We ran r2SCAN meta-GGA on O migration by the interstitial mechanism in Ta4N5 (I4/m) (remark: not checked against measurements) and found that its E$_{m}$ along [001] (no ZPE) is 2.01 eV and its energy barrier to diffusion along [001] with zero-point correction is 1.98 eV.
We ran RPBE on rescaled r2SCAN geometries on F migration by the interstitial mechanism in Os (P63/mmc) (remark: not checked against measurements; reaching this path from the most stable site may cost more) and found that its E$_{m}$ along [001] (no ZPE) is 0.97 eV and its ZPE-corrected migration barrier in the [001] direction (ZPE from r2SCAN) is 0.90 eV.